DFT results

r²SCAN gives interstitial O at the asymmetric 52.2° grain boundary (3 -4 0)/(2 -11 10) (Σ75) in bcc W (site ranked 38 of 117 from the most stable by a learned potential, 0.66 solute atoms per nm²) (remark: not checked against measurements) a binding energy relative to the solute's most stable bulk W site, negative when bound of -2.06 eV.